formula, symmetry, functional, compression modulus [GPa]
tetragonal NbPt₂Al₅, I4/mmm, GGA-PBEsol, 145